First-principles data

## monoclinic ordered ZrGe0.5Si1.5N4 (space group #12)
rSCAN results
remark: doubtful: it includes the strain energy of another functional's geometry
formation energy: -0.88 eV/atom

## hexagonal ordered In0.5Ga0.5Te (space group #187)
r2SCAN+D3(BJ) results
formation energy: -0.42 eV/atom

## orthorhombic Ga3AsSb2 (space group #36)
DFT-r2SCAN results
remark: doubtful: it includes the strain energy of another functional's geometry
formation energy: -0.27 eV/atom

## triclinic ordered Sn0.25Si0.25Ge0.5O2 (space group #2)
DFT-r2SCAN results
remark: doubtful: it includes the strain energy of another functional's geometry
formation energy: -1.92 eV/atom

## VMo3N4 (space group P63/mmc)
DFT-PBEsol results
formation energy: -0.79 eV/atom

## monoclinic CoIr3Si4 (space group #6)
PBE+rVV10L results
formation energy: -0.65 eV/atom

## TiSiN2O (space group Cm)
DFT (LDA) results
remark: doubtful: it includes the strain energy of another functional's geometry
formation energy: -2.04 eV/atom

## orthorhombic ordered Ta1.5Nb1.5W (space group #47)
DFT-r2SCAN results
formation energy: -0.01 eV/atom

## cubic ordered InSb0.25P0.75 (space group #215)
DFT-PBE results
formation energy: -0.16 eV/atom

## tetragonal ordered Ba0.5Sr0.5HfO3 (space group #123)
optB88-vdW results
formation energy: -3.80 eV/atom

## hexagonal Li18SbAs5 (space group #189)
DFT-PBEsol results
formation energy: -0.68 eV/atom

## AuAlSn2 (space group P-3m1)
DFT-PBEsol results
formation energy: -0.12 eV/atom